Ba$_3$P$_6$O$_6$N$_8$ [P$\bar{3}$], face: (0 0 1) / a search for surface states (r2SCAN) / calculated extension of filled surface states into the gap from the valence band edge 0.00 eV